{"compound": "a-Ga-Zn-O (cation ratio Ga:Zn = 1:5)", "system": "Zn atom (bonded to 4 O at 1.93 to 2.06 Å), pristine, quenched model 5", "method": "r²SCAN with semicore states", "remark": "such values missed their lab check; a learned potential made the glass", "⁶⁷Zn C_Q [MHz]": 14.2}
{"compound": "amorphous In-Zn oxide (In:Zn = 1:2)", "system": "Zn atom (bonded to 4 O; 2.71 Å from the defect) at an O vacancy holding one H (charge -1; as H on metal; the missing O was bonded to 2 In and 2 Zn; nearest metals Zn at 1.9 Å, In at 2.1 Å, In at 2.3 Å, Zn at 2.7 Å and Zn at 3.2 Å)", "method": "r²SCAN", "remark": "such values missed their lab check; a learned potential made the glass; it may ionize in a larger cell; metals trap two of the electrons, and in HSE06 such forms are almost never as stable as charge +1", "⁶⁷Zn C_Q [MHz]": 25.2, "asymmetry parameter η of the electric field gradient tensor": 0.23}
{"compound": "a-Ga-Zn-O (cation ratio Ga:Zn = 2:1)", "system": "Zn atom (bonded to 4 O at 1.95 to 2.03 Å), pristine, quenched model 5", "method": "LAK on r²SCAN geometries", "remark": "such values missed their lab check; a learned potential made the glass", "⁶⁷Zn C_Q [MHz]": 28.0}
{"compound": "amorphous In-Ga-Zn oxide (In:Ga:Zn = 2:1:3)", "system": "Zn atom (neighbours O at 1.96, 2.11, 2.15, 2.18 and 2.18 Å; nearest metal Ga at 2.84 Å; 2.64 Å from the defect) at interstitial H (charge +1; as a hydroxyl; nearest metals Zn at 2.4 Å, Ga at 2.4 Å, In at 2.4 Å, Zn at 2.6 Å and In at 2.7 Å)", "method": "LAK on r²SCAN geometries", "remark": "such values missed their lab check; a learned potential made the glass; includes a lasting rearrangement of the glass", "⁶⁷Zn C_Q [MHz]": 25.2, "asymmetry parameter η of the electric field gradient tensor": 0.45}
{"compound": "amorphous In-Ga-Zn oxide (In:Ga:Zn = 4:1:1)", "system": "Zn atom (bonded to 4 O; 3.43 Å from the defect) at an O vacancy holding one H (charge +1; as H on metal; the missing O was bonded to 3 In; nearest metals In at 2.1 Å, In at 2.3 Å, In at 2.5 Å, In at 3.1 Å and In at 3.2 Å)", "method": "HSE06 on r²SCAN geometries", "remark": "such values missed their lab check; a learned potential made the glass", "⁶⁷Zn C_Q [MHz]": -27.5}
{"compound": "amorphous In-Ga-Zn oxide (In:Ga:Zn = 5:1:6)", "system": "Zn atom (bonded to 5 O at 2.01 to 2.19 Å), defect-free, quenched sample 5", "method": "r²SCAN with semicore states", "remark": "such values missed their lab check; a learned potential made the glass", "⁶⁷Zn C_Q [MHz]": 7.1}
{"compound": "amorphous Ga-Zn oxide (Ga:Zn = 1:2)", "system": "Zn atom (bonded to 4 O at 1.90 to 2.07 Å), defect-free, quenched sample 5", "method": "r²SCAN with semicore states", "remark": "such values missed their lab check; a learned potential made the glass", "⁶⁷Zn C_Q [MHz]": 24.7}
{"compound": "a-In-Zn-O (cation ratio In:Zn = 1:3)", "system": "Zn atom (bonded to 4 O; 3.91 Å from the defect) at interstitial H (charge -1; as a hydroxyl; nearest metals In at 2.5 Å, Zn at 2.5 Å, Zn at 2.6 Å, Zn at 2.6 Å and Zn at 2.7 Å)", "method": "r²SCAN", "remark": "such values missed their lab check; a learned potential made the glass; it may ionize in a larger cell; metals trap two of the electrons, and in HSE06 such forms are almost never as stable as charge +1; includes a lasting rearrangement of the glass; the sign means little, as η is near 1", "⁶⁷Zn C_Q [MHz]": -22.3, "asymmetry parameter η of the electric field gradient tensor": 0.93}
{"compound": "amorphous In-Ga-Zn oxide (In:Ga:Zn = 1:3:6)", "system": "Zn atom (bonded to 4 O; 3.73 Å from the defect) at an O vacancy holding one H (charge -1; as H on metal; the missing O was bonded to 1 Ga and 2 Zn; nearest metals Ga at 1.8 Å, Zn at 1.9 Å, Zn at 2.5 Å, Ga at 2.9 Å and Zn at 3.4 Å)", "method": "HSE06 on r²SCAN geometries", "remark": "such values missed their lab check; a learned potential made the glass; it may ionize in a larger cell; metals trap two of the electrons, and in HSE06 such forms are almost never as stable as charge +1", "⁶⁷Zn C_Q [MHz]": -17.1}
{"compound": "a-In-Zn-O (cation ratio In:Zn = 1:5)", "system": "Zn atom (bonded to 5 O at 1.95 to 2.21 Å), pristine, quenched model 6", "method": "LAK on r²SCAN geometries", "remark": "such values missed their lab check; a learned potential made the glass; the sign means little, as η is near 1", "⁶⁷Zn C_Q [MHz]": 9.2}
{"compound": "a-In–Ga–Zn–O with cation ratio In:Ga:Zn = 1:3:2", "system": "Zn atom (bonded to 3 O; to 4 O without the defect; 1.84 Å from the defect) at an O vacancy (charge 0; the missing O was bonded to 1 In and 2 Zn; nearest metals Zn at 1.8 Å, In at 1.8 Å, Zn at 1.8 Å, In at 3.4 Å and In at 3.4 Å)", "method": "r²SCAN", "remark": "such values missed their lab check; a learned potential made the glass", "⁶⁷Zn C_Q [MHz]": 14.9, "asymmetry parameter η of the electric field gradient tensor": 0.59}
{"compound": "a-In–Ga–Zn–O with cation ratio In:Ga:Zn = 1:1:4", "system": "Zn atom (bonded to 4 O; 3.68 Å from the defect) (the higher in coupling of 2 such) at interstitial H (charge +1; as a hydroxyl; nearest metals Zn at 2.4 Å, Zn at 2.5 Å, Zn at 2.5 Å, Zn at 2.7 Å and In at 3.2 Å)", "method": "HSE06 on r²SCAN geometries", "remark": "such values missed their lab check; a learned potential made the glass", "⁶⁷Zn C_Q [MHz]": 15.1}
{"compound": "a-In–Ga–Zn–O with cation ratio In:Ga:Zn = 1:4:1", "system": "Zn atom (neighbours O at 2.00, 2.02, 2.04 and 2.17 Å; H at 1.67 Å; nearest metal Ga at 2.89 Å; 1.67 Å from the defect) at interstitial H (charge -1; as H on metal; nearest metals Zn at 1.7 Å, In at 1.8 Å, Ga at 2.8 Å, Ga at 2.9 Å and Ga at 3.4 Å)", "method": "LAK on r²SCAN geometries", "remark": "such values missed their lab check; a learned potential made the glass; usually not the lowest form at this charge; the sign means little, as η is near 1", "⁶⁷Zn C_Q [MHz]": 15.6, "asymmetry parameter η of the electric field gradient tensor": 0.98}
{"compound": "amorphous Ga-Zn oxide (Ga:Zn = 1:1)", "system": "Zn atom (neighbours O at 1.92, 2.09 and 2.11 Å; H at 1.71 Å; nearest metal Zn at 2.72 Å; 1.71 Å from the defect) at an O vacancy holding two H (charge 0; as two H on metals; the missing O was bonded to 1 Ga and 2 Zn; nearest metals Ga at 1.8 Å, Zn at 2.0 Å, Zn at 2.1 Å, Zn at 2.8 Å and Zn at 3.7 Å)", "method": "r²SCAN", "remark": "such values missed their lab check; a learned potential made the glass; the sign means little, as η is near 1", "⁶⁷Zn C_Q [MHz]": -18.4, "asymmetry parameter η of the electric field gradient tensor": 0.90}
{"compound": "amorphous In-Zn oxide (In:Zn = 1:1)", "system": "Zn atom (bonded to 4 O; 3.72 Å from the defect) at an O vacancy holding two H (charge +2; as one H on metal and a hydroxyl; the missing O was bonded to 3 In and 1 Zn; nearest metals Zn at 1.8 Å, In at 2.2 Å, In at 2.3 Å, In at 2.8 Å and In at 3.0 Å)", "method": "LAK on r²SCAN geometries", "remark": "such values missed their lab check; a learned potential made the glass", "⁶⁷Zn C_Q [MHz]": -26.5}
{"compound": "a-In–Ga–Zn–O with cation ratio In:Ga:Zn = 2:3:1", "system": "Zn atom (bonded to 4 O at 1.96 to 2.12 Å), pristine, quenched model 7", "method": "LAK on r²SCAN geometries", "remark": "such values missed their lab check; a learned potential made the glass; the sign means little, as η is near 1", "⁶⁷Zn C_Q [MHz]": 25.7}